First-principles data

* clean Si(001)-(2×1) surface, band of the Si-Si stretch of SiH2 bonded to Cl and Si (mixed with the motion of the slab's own bonds; one mode per cell) at the reacting site after the step SiH3Cl(g) → SiH2Cl* + H* (at the two atoms of one dimer (bare Si and bare Si)), 2.4 nm² supercell: r²SCAN+rVV10 (remark: the product may have lower forms) harmonic normal-mode frequency 459 cm⁻¹
* alpha-quartz SiO2 (P3221), interstitial N, charge +1, C1 symmetry, local vibrational mode: the only one, mainly a stretch of O-N: PBEsol at r²SCAN's lattice (remark: its lab check passed, but had no case like this) mode frequency (harmonic) 1556 cm⁻¹
* m-zirconium oxide, N interstitial defect, charge +2, C1 symmetry, local vibrational mode: the highest of 2: HSE06 at r²SCAN's lattice (remark: its lab check passed, but had no case like this) mode frequency (harmonic) 1174 cm⁻¹
* bixbyite In2O3 (Ia-3), C on O's site next to W on In's site, charge +1, C1 symmetry, local vibrational mode: the 2nd highest of 2, mostly of atoms other than the defect's C: RPBE at r²SCAN's lattice (remark: its lab check passed, but had no case like this; may lie within the host's longitudinal optical band) mode frequency (harmonic) 658 cm⁻¹
* (001) facet of monoclinic HfO$_2$ hydroxylated to 7.6 bridging OH sites per nm², band of the O-H stretch of hydrogen-bonded OH bonded to two Hf (2 modes per cell) at the reacting site before the step O-H* + SiMe3(NMe2) → O-SiMe3* + HNMe2, 1.1 nm² supercell: PBEsol (remark: such values missed their lab check in r2SCAN+rVV10) intensity-weighted centroid of the harmonic frequencies 3152 cm⁻¹
* hydroxylated α-Al$_2$O$_3$(0001) (15.3 bridging OH/nm²), band of the Mo-F stretch of F bonded to Mo (mixed with the bend of OH bonded to two Al; the lower in wavenumber of 2 such; one mode per cell) at the reacting site before the step O-H* + O-MoF5* → (O)2MoF4* + HF (earlier: MoF6 binds at O-H and loses F as HF), 1.4 nm² supercell: PBEsol (remark: such values missed their lab check in r2SCAN+rVV10; less sure, as it couples to atoms that were held) harmonic normal-mode frequency 561 cm⁻¹
* diamond-cubic germanium, substitutional In neighboring a H interstitial defect, at the measured lattice, charge 0, Cs symmetry, local vibrational mode: the 2nd highest of 3: PBEsol (remark: the cell may be too small) harmonic frequency calculated in the 64-atom host supercell with one k-point 785 cm⁻¹
* wurtzite AlN (P63mc), B on Al's site next to Be on Al's site, charge -1, C1 symmetry, local vibrational mode: the only one, in a phonon gap: RPBE at r²SCAN's lattice (remark: its lab check passed, but had no case like this) mode frequency (harmonic) 595 cm⁻¹
* h-boron nitride (P6$_3$/mmc, No. 194), H interstitial defect, at the measured lattice, charge +1, C3v symmetry, local vibrational mode: the only one, mainly a stretch of N-H: r²SCAN mode frequency (harmonic) 3173 cm⁻¹, harmonic frequency with the defect's H replaced by D 2311 cm⁻¹, harmonic vibrational frequency with one ¹⁴N atom 1.04 Å from the defect's H replaced by ¹⁵N 3167 cm⁻¹
* zinc-blende GaAs (F-43m), C on As's site next to interstitial H, charge 0, C3v symmetry, local vibrational mode: the 3rd highest of 4, 2-fold degenerate: RPBE at r²SCAN's lattice harmonic frequency calculated in the 64-atom host supercell with one k-point 556 cm⁻¹
* 4H-carborundum, Cl incorporated on the C sublattice neighboring a N interstitial defect, 4H polytype, charge 0, Cs symmetry, further mode above the host's phonon bands: the only one, largest on a C with 4 Si as neighbours: r²SCAN mode frequency (harmonic) 1050 cm⁻¹
* gaseous NiCl2⁻, doublet, anion of: nickel dichloride: ωB97X-D3(BJ) ω$_{harm}$ (mode 1 of 4, numbered by increasing wavenumber) 89 cm⁻¹, ω$_{harm}$ (mode 2 of 4, numbered by increasing wavenumber) 113 cm⁻¹, ω$_{harm}$ (mode 3 of 4, numbered by increasing wavenumber) 282 cm⁻¹, ω$_{harm}$ (mode 4 of 4, numbered by increasing wavenumber) 399 cm⁻¹
* gaseous MoS2⁻, quartet, anion of: molybdenum disulfide: ωB97X-D3(BJ) ω$_{harm}$ (mode 1 of 3, numbered by increasing wavenumber) 105 cm⁻¹, ω$_{harm}$ (mode 2 of 3, numbered by increasing wavenumber) 500 cm⁻¹, ω$_{harm}$ (mode 3 of 3, numbered by increasing wavenumber) 527 cm⁻¹
* hexagonal gallium mononitride, In incorporated on the Ga sublattice neighboring a H interstitial defect, charge +1, Cs symmetry, local vibrational mode: the 2nd highest of 6, a bend or wag of H across its bond to N: PBEsol at r²SCAN's lattice mode frequency (harmonic) 886 cm⁻¹
* β-Si$_3$N$_4$(0001) with 6.0 NH$_2$/nm² and 6.0 NH/nm², band of the rock of CH3 bonded to Si (the 2nd highest in wavenumber of 3 such; one mode per cell) at the reacting site after the step N-H* + SiMe3Cl → N-SiMe2Cl* + CH4, 1.5 nm² supercell: r²SCAN+rVV10 (remark: such values missed their lab check in r2SCAN+rVV10; the product may have lower forms) harmonic normal-mode frequency 757 cm⁻¹
* InGaZnO4 (P2/m), Si on Ga's site next to a vacancy of Ga, Ga and Zn ordered in rows, charge -2, C1 symmetry, local vibrational mode: the 3rd highest of 4, mostly of atoms other than the defect's Si: RPBE at r²SCAN's lattice (remark: its lab check passed, but had no case like this) mode frequency (harmonic) 789 cm⁻¹
* gaseous ReOCl2⁺, triplet, cation of: dichlorooxorhenium: ωB97X-D3(BJ) (remark: a ground state's spin is unsure) ω$_{harm}$ (mode 1 of 6, numbered by increasing wavenumber) 85 cm⁻¹, ω$_{harm}$ (mode 2 of 6, numbered by increasing wavenumber) 118 cm⁻¹, ω$_{harm}$ (mode 3 of 6, numbered by increasing wavenumber) 202 cm⁻¹, ω$_{harm}$ (mode 4 of 6, numbered by increasing wavenumber) 478 cm⁻¹, ω$_{harm}$ (mode 5 of 6, numbered by increasing wavenumber) 496 cm⁻¹, ω$_{harm}$ (mode 6 of 6, numbered by increasing wavenumber) 1147 cm⁻¹
* adsorbate-free Ru(0001), band of the in-plane vibration of H bonded to three Ru (the higher in wavenumber of 2 such; one mode per cell) at the reacting site after the step NH3 → NH2* + H* (NH3 dissociates at a bond to H), 1.0 nm² supercell: PBEsol (remark: such values missed their lab check in r2SCAN+rVV10; the product may have lower forms) harmonic normal-mode frequency 868 cm⁻¹
* gaseous Y(SH), name: (sulfanyl)yttrium: ωB97X-D3(BJ) ω$_{harm}$ (mode 1 of 3, numbered by increasing wavenumber) 347 cm⁻¹, ω$_{harm}$ (mode 2 of 3, numbered by increasing wavenumber) 434 cm⁻¹, ω$_{harm}$ (mode 3 of 3, numbered by increasing wavenumber) 2681 cm⁻¹
* gaseous CdBr2, name: cadmium dibromide: ωB97X-D3(BJ) ω$_{harm}$ (mode 1 of 4, numbered by increasing wavenumber) 65 cm⁻¹, ω$_{harm}$ (mode 2 of 4, numbered by increasing wavenumber) 65 cm⁻¹, ω$_{harm}$ (mode 3 of 4, numbered by increasing wavenumber) 214 cm⁻¹, ω$_{harm}$ (mode 4 of 4, numbered by increasing wavenumber) 332 cm⁻¹
* gaseous InF2, name: indium difluoride: ωB97X-D3(BJ) ω$_{harm}$ (mode 1 of 3, numbered by increasing wavenumber) 132 cm⁻¹, ω$_{harm}$ (mode 2 of 3, numbered by increasing wavenumber) 564 cm⁻¹, ω$_{harm}$ (mode 3 of 3, numbered by increasing wavenumber) 580 cm⁻¹
* gaseous Ni(OH)⁻, triplet, anion of: hydroxonickel: ωB97X-D3(BJ) (remark: a ground state's spin is unsure) ω$_{harm}$ (mode 1 of 3, numbered by increasing wavenumber) 495 cm⁻¹, ω$_{harm}$ (mode 2 of 3, numbered by increasing wavenumber) 637 cm⁻¹, ω$_{harm}$ (mode 3 of 3, numbered by increasing wavenumber) 3835 cm⁻¹
* zircon-type ZrSiO$_4$, vacant O site neighboring a H interstitial defect, charge -1, C1 symmetry, local vibrational mode: the 2nd highest of 2: PBEsol at r²SCAN's lattice (remark: may lie within the host's longitudinal optical band) mode frequency (harmonic) 1080 cm⁻¹
* gaseous NO3⁻, singlet, anion of: the neutral radical of the nitrato ligand: ωB97X-D3(BJ) ω$_{harm}$ (mode 1 of 6, numbered by increasing wavenumber) 727 cm⁻¹, ω$_{harm}$ (mode 2 of 6, numbered by increasing wavenumber) 727 cm⁻¹, ω$_{harm}$ (mode 3 of 6, numbered by increasing wavenumber) 872 cm⁻¹, ω$_{harm}$ (mode 4 of 6, numbered by increasing wavenumber) 1118 cm⁻¹, ω$_{harm}$ (mode 5 of 6, numbered by increasing wavenumber) 1447 cm⁻¹, ω$_{harm}$ (mode 6 of 6, numbered by increasing wavenumber) 1447 cm⁻¹
* zinc-blende aluminium arsenide, H interstitial defect, charge -1, C2v symmetry, local vibrational mode: the 2nd highest of 4: RPBE at r²SCAN's lattice (remark: the cell may be too small) harmonic frequency calculated in the 64-atom host supercell with one k-point 948 cm⁻¹
* gaseous ZrFCl2⁺, singlet, cation of: dichlorofluorozirconium: ωB97X-D3(BJ) ω$_{harm}$ (mode 1 of 6, numbered by increasing wavenumber) 97 cm⁻¹, ω$_{harm}$ (mode 2 of 6, numbered by increasing wavenumber) 122 cm⁻¹, ω$_{harm}$ (mode 3 of 6, numbered by increasing wavenumber) 156 cm⁻¹, ω$_{harm}$ (mode 4 of 6, numbered by increasing wavenumber) 474 cm⁻¹, ω$_{harm}$ (mode 5 of 6, numbered by increasing wavenumber) 499 cm⁻¹, ω$_{harm}$ (mode 6 of 6, numbered by increasing wavenumber) 756 cm⁻¹